Relaxed structures from a DFT study of Be on Hf's site in HfZrO4 (P21)

They can include metastable forms and reference structures, such as a clean host or a free molecule. Learned potentials proposed many of the starting structures, and made any amorphous part.

A periodic cell (BeHf15O64Zr16, charge -2), relaxed in r2SCAN with forces of up to 0.14 eV/Å left:
96
Lattice="-0.0046 0 10.5321 10.0993 0 5.2652 -0.0023 10.1551 5.266" pbc="T T T"
O 2.186 0.679 1.867
Zr 1.141 2.505 2.395
Zr 3.884 0.002 2.833
O 2.869 3.225 3.334
O 0.221 1.27 3.879
O 5.234 1.274 3.869
O 0.192 6.337 3.874
O 0.177 3.805 4.055
O 2.854 0.739 4.564
O 7.857 0.747 4.577
O 2.846 5.808 4.569
Hf 3.859 2.546 5.092
Hf 1.155 0.018 5.418
Hf 1.162 5.069 5.425
O 2.194 3.288 5.962
O 7.241 3.263 5.963
O 2.282 8.456 5.975
O 4.856 6.332 6.444
O 4.817 1.272 6.465
O 9.708 1.398 6.626
O 4.863 3.804 6.676
O 2.131 0.693 7.202
O 7.13 0.657 7.218
O 2.162 5.818 7.169
O 7.2 5.777 7.185
Zr 1.143 2.544 7.748
Zr 6.224 2.526 7.729
Zr 6.229 7.615 7.736
Zr 1.148 7.685 7.677
Zr 8.947 0.024 8.004
Zr 3.845 5.074 8.058
Zr 8.914 5.097 8.074
O 2.889 3.211 8.605
O 7.921 3.26 8.603
O 2.869 8.333 8.625
O 7.869 8.345 8.632
O 0.017 1.403 9.005
O 5.219 1.269 9.133
O 5.211 6.341 9.111
O 0.179 6.394 9.122
O 5.229 3.804 9.343
O 0.199 3.864 9.334
O 0.192 8.914 9.296
O 5.211 8.883 9.35
O 7.898 0.751 9.815
O 2.841 5.806 9.825
O 7.891 5.83 9.827
O 2.887 0.665 9.896
Hf 8.923 2.535 10.347
Hf 3.86 2.522 10.374
Hf 3.844 7.612 10.369
Hf 8.974 7.689 10.353
Hf 6.234 0.006 10.703
Hf 1.148 5.122 10.712
Hf 6.228 5.08 10.691
Hf 6.207 10.148 10.717
O 2.198 3.303 11.223
O 7.248 3.281 11.223
O 7.22 8.344 11.219
O 2.174 8.36 11.228
O 4.859 1.27 11.737
O 9.911 1.287 11.688
O 4.843 6.335 11.711
O 9.915 6.344 11.709
O 4.868 3.8 11.943
O 9.9 3.819 11.936
O 4.832 8.878 11.943
O 9.814 8.82 11.963
O 7.212 0.724 12.442
O 7.201 5.783 12.447
O 2.147 5.796 12.457
Zr 6.244 2.546 13.004
Zr 6.226 7.628 12.985
Zr 1.135 7.681 13.018
Zr 3.835 5.068 13.317
Zr 8.914 5.106 13.337
Zr 8.943 0.006 13.351
Zr 3.824 10.149 13.357
O 7.898 3.313 13.888
O 2.911 8.278 13.858
O 7.903 8.31 13.888
O 5.227 6.331 14.372
O 0.133 8.852 14.464
O 5.217 3.806 14.607
O 5.242 8.88 14.609
O 7.901 5.827 15.109
Hf 8.952 2.504 15.629
Hf 3.887 7.6 15.613
Hf 8.918 7.654 15.605
Hf 6.232 5.057 15.958
Be 2.162 10.036 16.281
O 7.238 8.357 16.499
O 9.881 6.396 17.01
O 9.88 8.925 17.13
O 9.935 3.876 17.187
O 4.879 8.89 17.218

A periodic cell (BeHf15O64Zr16), relaxed in r2SCAN with forces of up to 0.22 eV/Å left:
96
Lattice="-0.0046 0 10.5321 10.0993 0 5.2652 -0.0023 10.1551 5.266" pbc="T T T"
O 2.237 0.785 1.787
Zr 1.087 2.597 2.417
O 2.864 3.242 3.327
O 5.255 1.262 3.831
O 0.21 1.292 3.873
O 0.209 6.391 3.874
O 0.182 3.848 4.044
O 2.836 0.743 4.463
O 7.898 0.752 4.566
O 2.872 5.778 4.557
Hf 3.851 2.549 5.056
Hf 1.177 0.04 5.423
Hf 6.262 0 5.406
Hf 1.176 5.108 5.441
O 2.194 3.283 5.949
O 2.175 8.122 5.923
O 7.23 3.241 5.98
O 4.835 1.236 6.386
O 4.869 6.31 6.446
O 9.695 1.438 6.645
O 4.864 3.768 6.69
O 7.109 0.645 7.233
O 2.132 5.708 7.227
O 7.22 5.797 7.165
O 2.171 0.723 7.259
Zr 6.231 2.5 7.738
Zr 1.151 2.593 7.738
Zr 1.2 7.626 7.734
Zr 6.271 7.605 7.714
Zr 8.966 0.05 8.006
Zr 3.862 5.039 8.06
Zr 8.919 5.141 8.074
Zr 3.949 10.137 8.055
O 7.904 3.307 8.603
O 2.914 8.334 8.586
O 7.99 8.321 8.594
O 2.867 3.193 8.683
O 0.019 1.437 8.975
O 4.925 1.232 9.131
O 5.24 6.327 9.091
O 0.187 6.398 9.151
O 0.201 3.886 9.334
O 0.211 8.936 9.326
O 5.277 8.875 9.297
O 5.232 3.783 9.364
O 7.826 0.819 9.763
O 2.856 5.835 9.821
O 7.912 5.862 9.83
Hf 8.922 2.568 10.34
Hf 3.89 7.591 10.331
Hf 8.982 7.679 10.357
Hf 3.862 2.609 10.453
Hf 6.221 0.003 10.674
Hf 1.156 5.15 10.708
Hf 6.253 5.084 10.678
O 2.194 0.603 10.836
O 7.249 3.283 11.228
O 7.301 8.374 11.226
O 2.203 3.394 11.278
O 2.27 8.429 11.251
O 4.848 1.255 11.707
O 9.916 1.297 11.669
O 4.875 6.334 11.694
O 9.893 6.386 11.748
O 4.868 3.797 11.931
O 9.889 3.844 11.915
O 4.918 8.837 11.876
O 10.05 8.965 11.881
O 7.22 0.723 12.43
O 7.21 5.767 12.444
O 2.17 5.876 12.451
Zr 6.265 2.557 13.001
Zr 6.292 7.594 12.993
Zr 1.183 7.691 13.016
Zr 3.914 10.054 13.149
Zr 8.948 0.048 13.327
Zr 3.834 5.071 13.311
Zr 8.928 5.116 13.347
O 7.999 8.307 13.834
O 7.894 3.329 13.904
O 2.916 8.375 13.903
O 5.226 6.331 14.359
O 5.296 8.876 14.545
O 5.22 3.802 14.596
O 0.289 8.956 14.634
O 7.888 5.862 15.103
Hf 8.966 2.529 15.623
Hf 3.917 7.576 15.604
Hf 8.938 7.66 15.617
Hf 6.242 5.034 15.954
Be 1.181 9.349 15.978
O 7.26 8.397 16.482
O 9.905 6.428 17.015
O 9.912 3.92 17.175
O 4.868 8.859 17.163
O 9.946 8.936 17.191

A periodic cell (BeHf15O64Zr16, charge +2), relaxed in r2SCAN with forces of up to 0.32 eV/Å left:
96
Lattice="-0.0046 0 10.5321 10.0993 0 5.2652 -0.0023 10.1551 5.266" pbc="T T T"
O 2.294 0.809 1.676
Zr 1.133 2.57 2.4
O 2.869 3.211 3.305
O 0.155 1.298 3.78
O 5.241 1.251 3.832
O 0.234 6.448 3.903
O 0.21 3.863 4.031
O 2.79 0.799 4.457
O 7.882 0.798 4.535
O 2.928 5.679 4.479
Hf 3.86 2.563 5.061
Hf 6.254 0.008 5.382
Hf 1.159 5.131 5.365
Hf 1.186 0.05 5.458
O 7.244 3.239 5.989
O 2.252 3.392 6.008
O 2.255 7.261 6.213
O 4.844 1.226 6.387
O 9.917 1.245 6.355
O 4.901 6.27 6.461
O 4.9 3.747 6.705
O 2.272 6.03 7.071
O 7.164 0.678 7.183
O 7.235 5.812 7.176
O 2.184 0.765 7.266
Zr 1.176 2.61 7.722
Zr 6.271 7.623 7.719
Zr 6.241 2.474 7.755
Zr 1.045 7.713 7.916
Zr 8.927 0.016 7.996
Zr 3.997 5.018 8.1
Zr 8.917 5.154 8.086
Zr 3.938 10.148 8.06
O 7.922 3.306 8.59
O 7.976 8.332 8.612
O 2.822 8.436 8.629
O 2.865 3.272 8.682
O 4.914 1.223 9.11
O 0.149 1.366 9.074
O 5.264 6.325 9.111
O 0.158 6.389 9.189
O 0.214 3.882 9.32
O 5.244 8.868 9.283
O 5.252 3.786 9.354
O 0.146 8.953 9.437
O 2.804 5.883 9.721
O 7.788 0.835 9.751
O 7.95 5.852 9.842
Be 0.65 0.384 10.33
Hf 8.919 2.566 10.317
Hf 3.869 7.597 10.332
Hf 9.024 7.718 10.419
Hf 3.854 2.595 10.453
Hf 6.194 0.002 10.661
O 2.282 0.76 10.716
Hf 1.164 5.149 10.73
Hf 6.291 5.081 10.694
O 7.282 3.289 11.234
O 7.304 8.396 11.233
O 2.249 3.468 11.3
O 2.306 8.492 11.335
O 4.863 1.255 11.699
O 9.922 1.312 11.678
O 4.869 6.326 11.676
O 9.903 6.353 11.794
O 4.898 3.769 11.914
O 9.946 3.856 11.901
O 4.911 8.836 11.873
O 9.955 8.857 12.034
O 7.195 0.687 12.42
O 2.195 5.951 12.417
O 7.206 5.769 12.452
Zr 6.27 2.53 12.993
Zr 6.309 7.606 12.962
Zr 1.188 7.722 13.058
Zr 3.898 10.032 13.157
Zr 8.912 0.037 13.335
Zr 3.834 5.035 13.255
Zr 8.923 5.098 13.323
O 7.947 3.277 13.868
O 7.978 8.305 13.883
O 2.839 8.417 14.097
O 5.257 6.321 14.354
O 5.313 8.864 14.501
O 5.241 3.785 14.587
O 0.187 9.101 14.749
O 7.902 5.819 15.113
Hf 4.037 7.48 15.528
Hf 8.941 2.587 15.617
Hf 8.884 7.629 15.681
Hf 6.263 5.003 15.962
O 7.216 8.389 16.497
O 9.906 6.406 17.051
O 4.779 8.836 17.124
O 9.904 3.85 17.179
O 9.946 8.928 17.252

A periodic cell (BeHf15O64Zr16, charge +4), relaxed in r2SCAN with forces of up to 0.60 eV/Å left:
96
Lattice="-0.0046 0 10.5321 10.0993 0 5.2652 -0.0023 10.1551 5.266" pbc="T T T"
O 2.374 0.881 1.744
Zr 1.153 2.588 2.506
O 2.848 3.308 3.419
O 0.153 6.299 3.836
O 0.197 1.239 3.859
O 5.276 1.249 3.873
O 0.203 3.785 4.063
O 2.817 0.77 4.45
O 7.926 0.762 4.551
Hf 3.88 2.525 5.106
Hf 6.276 0.002 5.403
Hf 1.206 5.067 5.4
O 0.879 9.159 5.529
O 7.267 3.251 6.016
O 2.272 3.366 6.045
O 4.886 1.217 6.417
O 4.925 6.282 6.4
O 9.962 1.263 6.46
O 4.897 3.742 6.705
O 0.035 8.804 6.704
O 2.303 5.941 7.038
O 7.257 5.807 7.137
O 7.214 0.671 7.191
O 2.233 0.793 7.226
Zr 1.177 2.557 7.742
Zr 6.264 7.575 7.687
Zr 6.224 2.463 7.778
Zr 3.88 5.013 8.019
Zr 8.916 5.041 8.008
Zr 1.24 7.401 7.993
Zr 8.93 0.034 8.088
Zr 3.989 10.145 8.08
O 2.882 8.416 8.538
O 7.948 3.199 8.595
O 8.008 8.251 8.607
O 2.832 3.272 8.742
O 4.931 1.184 9.139
O 5.198 6.291 9.065
O 0.241 1.211 9.155
O 0.109 6.267 9.162
O 5.245 3.747 9.346
O 0.191 3.776 9.348
O 5.293 8.855 9.272
O 0.213 8.838 9.453
O 2.685 6.005 9.661
O 7.831 0.771 9.771
O 7.848 5.697 9.752
Hf 3.907 7.593 10.315
Hf 8.931 2.531 10.364
Hf 8.761 7.339 10.402
Hf 3.877 2.597 10.474
Be 0.838 0.73 10.558
Hf 6.19 5.01 10.682
Hf 1.172 5.073 10.708
O 2.422 0.941 10.786
Hf 1.199 10.143 10.751
O 7.305 8.39 11.221
O 7.277 3.268 11.264
O 2.297 3.483 11.383
O 2.369 8.473 11.352
O 9.909 1.248 11.74
O 4.914 1.26 11.735
O 4.869 6.312 11.664
O 9.985 6.322 11.757
O 4.906 3.777 11.948
O 9.938 3.799 11.92
O 4.945 8.827 11.874
O 7.308 5.849 12.32
O 7.221 0.659 12.443
O 2.229 5.907 12.375
Zr 6.266 2.509 13.01
Zr 6.333 7.599 12.951
Zr 1.264 7.565 13.059
Zr 3.901 10.024 13.147
Zr 3.835 5.024 13.284
Zr 8.892 5.02 13.31
O 8.078 8.301 13.792
O 7.933 3.251 13.906
O 2.797 8.51 14.148
O 5.233 6.313 14.314
O 5.36 8.831 14.483
O 5.227 3.782 14.603
O 0.085 8.755 14.888
O 7.848 5.838 15.041
O 2.8 5.945 14.988
Hf 4.086 7.512 15.491
Hf 8.912 2.537 15.648
Hf 8.899 7.574 15.661
Hf 6.198 10.142 15.936
Hf 6.263 4.987 15.961
O 7.25 8.383 16.483
O 9.935 6.346 16.986
O 4.773 8.831 17.083
O 9.935 3.798 17.192
O 10.041 8.875 17.374
Zr 8.89 10.147 18.61

A periodic cell (BeHf15O64Zr16, charge -1, atomic moments summing to 0.9 μB), relaxed in r2SCAN with forces of up to 0.13 eV/Å left:
96
Lattice="-0.0046 0 10.5321 10.0993 0 5.2652 -0.0023 10.1551 5.266" pbc="T T T"
O 2.19 0.668 1.872
Zr 1.177 2.497 2.412
Zr 3.901 0.009 2.84
O 2.88 3.227 3.336
O 0.217 1.278 3.882
O 5.235 1.277 3.876
O 0.181 6.33 3.86
O 0.189 3.809 4.059
O 2.852 0.738 4.562
O 7.856 0.742 4.572
O 2.84 5.82 4.568
Hf 3.862 2.547 5.102
Hf 1.163 0.012 5.429
Hf 1.16 5.081 5.429
O 2.199 3.304 5.967
O 7.245 3.263 5.963
O 2.259 8.466 5.979
O 4.856 6.337 6.441
O 4.818 1.273 6.472
O 9.74 1.336 6.601
O 4.866 3.808 6.676
O 2.134 0.698 7.206
O 7.133 0.667 7.22
O 2.165 5.834 7.176
O 7.201 5.773 7.183
Zr 1.148 2.544 7.75
Zr 6.222 2.535 7.73
Zr 6.216 7.607 7.724
Zr 1.191 7.676 7.702
Zr 3.829 0.001 8.094
Zr 8.915 0.068 8.057
Zr 3.851 5.072 8.058
Zr 8.916 5.074 8.061
O 2.892 3.217 8.609
O 7.934 3.242 8.602
O 2.886 8.326 8.621
O 7.874 8.334 8.598
O 0.02 1.391 9.005
O 5.226 1.268 9.139
O 5.213 6.341 9.11
O 0.193 6.391 9.122
O 5.235 3.806 9.339
O 0.198 3.858 9.334
O 0.2 8.916 9.293
O 5.217 8.884 9.346
O 7.896 0.76 9.828
O 2.846 5.805 9.829
O 7.891 5.813 9.812
O 2.893 0.665 9.899
Hf 8.933 7.657 10.311
Hf 3.866 2.52 10.37
Hf 8.932 2.552 10.359
Hf 3.853 7.609 10.373
Hf 6.227 0.009 10.708
Hf 1.165 5.097 10.713
Hf 6.227 5.074 10.695
Hf 6.206 10.15 10.72
O 2.209 3.295 11.231
O 7.252 3.286 11.23
O 7.212 8.338 11.208
O 2.178 8.352 11.229
O 4.86 1.273 11.747
O 9.912 1.286 11.689
O 4.851 6.34 11.717
O 9.914 6.389 11.718
O 4.872 3.804 11.944
O 9.906 3.835 11.938
O 4.835 8.878 11.946
O 9.774 8.857 11.945
O 7.21 0.726 12.446
O 7.209 5.796 12.444
O 2.147 5.792 12.46
Zr 6.243 2.55 13.007
Zr 6.215 7.624 12.979
Zr 1.151 7.666 13.028
Zr 8.941 0.013 13.348
Zr 3.841 5.071 13.32
Zr 8.917 5.114 13.339
O 7.904 3.315 13.889
O 2.909 8.285 13.86
O 7.948 8.32 13.852
O 5.223 6.335 14.372
O 0.115 8.853 14.509
O 5.216 3.809 14.609
O 5.252 8.877 14.605
O 7.902 5.838 15.102
Hf 8.946 2.494 15.61
Hf 3.879 7.603 15.612
Hf 8.943 7.639 15.614
Hf 6.238 5.056 15.957
Be 2.178 10.046 16.289
O 7.25 8.357 16.474
O 9.889 6.366 17.004
O 9.932 3.817 17.19
O 4.877 8.89 17.212
O 9.894 8.906 17.152

A periodic cell (BeHf15O64Zr16, charge +1, atomic moments summing to 0.9 μB), relaxed in r2SCAN with forces of up to 0.73 eV/Å left:
96
Lattice="-0.0046 0 10.5321 10.0993 0 5.2652 -0.0023 10.1551 5.266" pbc="T T T"
O 2.128 0.642 1.793
Zr 1.069 2.636 2.459
O 2.872 3.239 3.31
O 5.277 1.272 3.848
O 0.218 1.292 3.878
O 0.206 6.374 3.862
O 0.186 3.844 4.044
O 2.839 0.744 4.45
O 2.869 5.803 4.547
O 7.915 0.752 4.57
Hf 3.856 2.557 5.059
Hf 1.177 0.036 5.432
Hf 6.274 0.009 5.419
Hf 1.181 5.109 5.441
Be 1.051 9.232 5.442
O 2.171 8.164 5.909
O 2.203 3.293 5.952
O 7.246 3.251 5.981
O 4.843 1.248 6.391
O 4.877 6.323 6.434
O 9.718 1.435 6.654
O 4.874 3.778 6.682
O 7.112 0.651 7.236
O 2.144 5.751 7.21
O 7.223 5.811 7.16
O 2.178 0.735 7.253
Zr 6.247 2.517 7.725
Zr 1.165 2.592 7.742
Zr 6.272 7.612 7.699
Zr 1.186 7.625 7.756
Zr 8.965 0.053 8.013
Zr 3.874 5.069 8.035
Zr 8.917 5.143 8.06
Zr 4.004 10.132 8.107
O 7.925 3.303 8.597
O 2.914 8.345 8.578
O 7.975 8.33 8.585
O 2.887 3.221 8.673
O 0.074 1.401 9.013
O 4.912 1.254 9.146
O 0.197 6.388 9.15
O 5.241 6.352 9.089
O 5.273 3.824 9.335
O 0.204 3.873 9.331
O 0.212 8.933 9.329
O 5.274 8.894 9.292
O 7.822 0.82 9.766
O 2.869 5.82 9.821
O 7.912 5.854 9.818
Hf 8.917 2.564 10.347
Hf 3.884 7.588 10.334
Hf 8.941 7.644 10.343
Hf 3.935 2.692 10.421
Hf 6.21 0.014 10.684
Hf 1.165 5.129 10.699
Hf 6.26 5.113 10.688
O 2.075 0.459 10.942
O 7.244 3.291 11.226
O 7.284 8.37 11.218
O 2.192 3.288 11.255
O 2.27 8.428 11.251
O 4.778 1.267 11.718
O 9.912 1.294 11.684
O 4.877 6.351 11.701
O 9.903 6.379 11.742
O 4.881 3.827 11.922
O 9.9 3.838 11.917
O 4.916 8.85 11.872
O 10.01 8.928 11.885
O 7.201 0.732 12.437
O 7.218 5.782 12.444
O 2.174 5.85 12.439
Zr 6.272 2.57 13.004
Zr 6.296 7.61 12.995
Zr 1.185 7.676 13.011
Zr 3.92 10.07 13.143
Zr 8.954 0.05 13.334
Zr 3.844 5.084 13.317
Zr 8.932 5.111 13.341
O 8.007 8.31 13.83
O 7.907 3.318 13.899
O 2.908 8.404 13.906
O 5.23 6.346 14.362
O 5.299 8.895 14.541
O 5.221 3.81 14.593
O 0.247 8.917 14.623
O 7.896 5.859 15.095
Hf 8.98 2.515 15.625
Hf 3.933 7.584 15.587
Hf 8.934 7.657 15.618
Hf 6.251 5.039 15.952
O 7.258 8.411 16.474
O 9.917 6.421 17
O 9.929 3.921 17.183
O 4.857 8.872 17.158
O 9.952 8.933 17.2

A periodic cell (BeHf15O64Zr16, charge +3, atomic moments summing to 0.9 μB), relaxed in r2SCAN with forces of up to 0.58 eV/Å left:
96
Lattice="-0.0046 0 10.5321 10.0993 0 5.2652 -0.0023 10.1551 5.266" pbc="T T T"
O 2.385 0.899 1.754
Zr 1.15 2.594 2.495
O 2.858 3.299 3.415
O 0.189 1.241 3.835
O 5.279 1.244 3.873
O 0.204 6.326 3.869
O 0.203 3.79 4.077
O 2.82 0.769 4.46
O 7.94 0.73 4.564
Hf 3.892 2.529 5.104
Hf 1.21 5.063 5.426
O 7.259 3.223 6.017
O 2.282 3.353 6.051
O 4.882 1.218 6.423
O 9.987 1.248 6.442
O 4.93 6.283 6.42
O 4.9 3.743 6.719
O 2.263 5.971 7.077
O 2.212 0.743 7.242
O 7.208 0.66 7.194
O 7.261 5.798 7.176
Zr 6.275 7.58 7.711
Zr 1.187 2.549 7.751
Zr 6.229 2.47 7.789
Zr 1.11 7.522 7.894
Zr 3.86 5.035 8.027
Zr 8.931 5.077 8.071
Zr 3.983 10.132 8.081
O 2.842 8.401 8.519
O 7.934 3.25 8.618
O 8.013 8.287 8.609
O 2.846 3.247 8.731
O 0.226 1.239 9.143
O 4.939 1.2 9.144
O 5.211 6.302 9.068
O 0.138 6.31 9.152
O 5.275 8.853 9.271
O 0.198 3.791 9.361
O 5.256 3.766 9.359
O 0.181 8.865 9.437
O 2.774 5.899 9.736
O 7.819 0.787 9.777
O 7.894 5.79 9.826
Hf 3.891 7.575 10.303
Hf 8.922 2.524 10.359
Hf 8.882 7.495 10.422
Be 0.853 0.67 10.535
Hf 3.89 2.62 10.482
Hf 6.229 5.043 10.686
Hf 1.176 5.075 10.712
Hf 1.19 10.147 10.723
Hf 6.271 10.146 10.674
O 2.445 0.962 10.801
O 7.263 8.342 11.212
O 7.283 3.277 11.265
O 2.312 8.431 11.288
O 2.281 3.472 11.375
O 9.92 1.248 11.723
O 4.918 1.267 11.736
O 4.868 6.322 11.671
O 9.943 6.267 11.75
O 9.949 3.777 11.941
O 4.913 8.833 11.867
O 4.906 3.789 11.955
O 9.88 8.711 12.062
O 7.216 0.673 12.44
O 7.238 5.777 12.426
O 2.215 5.878 12.41
Zr 6.265 2.523 13.011
Zr 1.241 7.581 12.993
Zr 6.309 7.591 12.954
Zr 3.915 10.029 13.16
Zr 8.898 0.016 13.318
Zr 3.843 5.033 13.301
Zr 8.9 5.02 13.323
Zr 8.944 10.14 13.311
O 7.954 3.217 13.906
O 7.988 8.289 13.873
O 2.856 8.418 14.046
O 5.25 6.316 14.347
O 5.338 8.845 14.495
O 5.241 3.784 14.611
O 0.168 8.805 14.67
O 2.843 5.892 15.041
O 7.892 5.79 15.098
Hf 4.082 7.503 15.504
Hf 8.926 2.53 15.659
Hf 8.89 7.588 15.671
O 1.077 9.201 15.693
Hf 6.204 10.145 15.933
Hf 6.275 4.983 15.987
O 7.231 8.375 16.501
O 9.934 6.347 17.003
O 4.763 8.832 17.094
O 9.916 3.806 17.213
O 9.98 8.871 17.29

A periodic cell (BeHf15O64Zr16, charge +2), relaxed in r2SCAN with forces of up to 0.46 eV/Å left:
96
Lattice="-0.0046 0 10.5321 10.0993 0 5.2652 -0.0023 10.1551 5.266" pbc="T T T"
O 2.14 0.43 1.929
Zr 1.149 2.542 2.428
O 2.868 3.26 3.293
O 0.157 1.289 3.796
O 5.264 1.287 3.851
O 0.211 6.418 3.866
O 0.228 3.844 4.023
O 2.809 0.79 4.443
O 7.887 0.776 4.537
Hf 3.871 2.567 5.061
Hf 1.193 0.019 5.436
Hf 6.268 0.02 5.401
Hf 1.192 5.122 5.42
Be 0.301 9.956 5.594
O 7.257 3.245 5.968
O 2.247 3.373 5.96
O 2.267 8.507 6.023
O 9.893 1.182 6.376
O 4.851 1.258 6.39
O 4.91 6.325 6.412
O 4.89 3.79 6.67
O 2.224 5.937 7.128
O 7.149 0.68 7.207
O 2.193 0.764 7.228
O 7.252 5.796 7.152
Zr 6.247 2.531 7.719
Zr 1.171 2.589 7.716
Zr 6.286 7.594 7.71
Zr 1.147 7.654 7.816
Zr 3.873 5.088 8.01
Zr 8.95 5.11 8.046
Zr 8.891 0.02 8.067
Zr 4.014 10.113 8.117
O 2.89 3.257 8.648
O 7.956 3.27 8.571
O 2.903 8.317 8.636
O 7.954 8.31 8.589
O 0.051 1.418 8.951
O 4.91 1.26 9.136
O 5.239 6.346 9.086
O 0.212 6.379 9.151
O 5.312 3.833 9.305
O 0.208 3.873 9.313
O 5.273 8.884 9.311
O 0.19 8.92 9.388
O 7.801 0.827 9.775
O 2.872 5.786 9.82
O 7.937 5.819 9.798
Hf 8.932 2.576 10.325
Hf 3.89 7.579 10.342
Hf 3.978 2.719 10.393
Hf 8.937 7.632 10.362
Hf 6.206 0.025 10.698
Hf 1.187 5.081 10.696
Hf 6.278 5.111 10.677
O 2.212 3.222 11.222
O 7.255 3.291 11.217
O 7.272 8.377 11.217
O 2.294 8.44 11.291
O 9.921 1.274 11.632
O 4.753 1.273 11.707
O 4.887 6.347 11.712
O 9.943 6.374 11.742
O 4.894 3.84 11.912
O 9.919 3.84 11.901
O 4.913 8.857 11.882
O 9.895 8.875 11.979
O 7.168 0.736 12.436
O 2.19 5.85 12.427
O 7.248 5.81 12.42
Zr 6.273 2.572 12.996
Zr 6.307 7.621 12.973
Zr 1.224 7.655 13.039
Zr 3.912 10.076 13.136
Zr 8.928 0.03 13.312
Zr 3.868 5.102 13.312
Zr 8.943 5.113 13.323
O 7.908 3.33 13.888
O 7.984 8.32 13.881
O 2.877 8.448 13.965
O 5.25 6.364 14.362
O 5.304 8.9 14.536
O 5.212 3.829 14.584
O 0.073 9.073 14.771
O 2.844 5.915 15.051
O 7.914 5.851 15.085
Hf 8.971 2.53 15.581
Hf 4.015 7.602 15.564
Hf 8.93 7.623 15.662
Hf 6.277 5.031 15.951
O 2.029 9.932 16.37
O 7.277 8.425 16.491
O 9.933 6.353 17.002
O 9.936 3.789 17.179
O 4.879 8.867 17.163
O 9.983 8.892 17.258

A periodic cell (BeHf15O64Zr16, charge -1, atomic moments summing to 0.8 μB), relaxed in r2SCAN with forces of up to 0.21 eV/Å left:
96
Lattice="-0.0046 0 10.5321 10.0993 0 5.2652 -0.0023 10.1551 5.266" pbc="T T T"
O 2.229 0.805 1.948
Zr 1.156 2.49 2.415
Zr 3.829 0.015 2.778
O 2.854 3.264 3.376
O 0.203 1.263 3.904
O 5.197 1.271 3.856
O 0.165 6.348 3.872
O 0.16 3.815 4.081
O 2.842 0.72 4.614
O 7.842 0.736 4.586
O 2.836 5.797 4.592
Hf 3.836 2.542 5.103
Hf 1.149 5.069 5.45
Hf 1.147 0.01 5.452
Be 1.001 9.165 5.47
O 2.16 8.24 5.947
O 2.17 3.274 5.985
O 7.232 3.26 5.987
O 4.817 1.263 6.469
O 4.843 6.331 6.475
O 9.696 1.38 6.643
O 4.852 3.793 6.7
O 7.121 0.646 7.23
O 2.122 5.742 7.227
O 7.191 5.783 7.206
O 2.138 0.7 7.274
Zr 6.22 2.516 7.748
Zr 6.211 7.62 7.744
Zr 1.123 2.555 7.769
Zr 1.168 7.605 7.77
Zr 8.938 0.04 8.03
Zr 3.846 5.06 8.08
Zr 8.912 5.079 8.068
O 2.871 3.2 8.641
O 7.91 3.254 8.62
O 2.875 8.316 8.604
O 7.941 8.302 8.618
O -0.003 1.389 9.021
O 5.188 1.257 9.141
O 5.213 6.334 9.127
O 0.155 6.367 9.155
O 0.181 8.901 9.337
O 5.237 8.869 9.344
O 5.209 3.804 9.366
O 0.187 3.85 9.352
O 7.888 0.748 9.818
O 2.828 5.827 9.835
O 7.876 5.808 9.846
O 2.742 0.765 9.85
Hf 8.917 2.541 10.365
Hf 3.839 2.559 10.405
Hf 3.86 7.609 10.369
Hf 8.877 7.597 10.364
Hf 6.223 0.013 10.701
Hf 1.142 5.114 10.729
Hf 6.205 5.065 10.718
Hf 6.186 10.153 10.711
O 7.233 3.27 11.243
O 7.23 8.347 11.241
O 2.186 8.358 11.242
O 2.212 3.363 11.261
O 4.849 1.264 11.705
O 9.9 1.278 11.711
O 4.838 6.34 11.728
O 9.877 6.348 11.748
O 4.847 8.869 11.941
O 9.975 8.897 11.893
O 4.866 3.804 11.976
O 9.877 3.814 11.953
O 7.204 0.714 12.46
O 2.138 5.827 12.475
O 7.186 5.784 12.465
Zr 6.228 2.545 13.03
Zr 6.226 7.615 13.013
Zr 1.168 7.651 13.027
Zr 3.82 5.066 13.347
Zr 3.867 10.138 13.323
Zr 8.91 0.023 13.365
Zr 8.89 5.091 13.358
O 7.882 3.307 13.909
O 2.908 8.303 13.881
O 7.946 8.299 13.86
O 5.206 6.339 14.398
O 5.21 3.806 14.629
O 5.241 8.887 14.607
O 0.221 8.891 14.661
O 7.872 5.842 15.123
Hf 3.879 7.592 15.628
Hf 8.903 7.64 15.635
Hf 8.945 2.496 15.655
Hf 6.219 5.045 15.986
O 7.231 8.368 16.51
O 9.878 6.392 17.017
O 9.922 3.866 17.195
O 4.835 8.875 17.196
O 9.906 8.91 17.228
